FeRuSr2O6 (space group C2/m, no. 12) was studied in HSE12, where its magnetic moment equals 0.80 μB per atom.

Within rSCAN, PdMn (space group P4/mmm, no. 123) (ε_[001] = -0.75%, uniaxial) is found to have a magnetic moment of 0.00 μB per atom.

Ga4Pt5Mn (space group P4/mmm, no. 123) was studied in DFT-HSE06, where its magnetic moment equals 0.46 μB per atom.

HfVS3Se (space group Pm) was studied in DFT-r2SCAN, where its magnetic moment equals 0.17 μB per atom.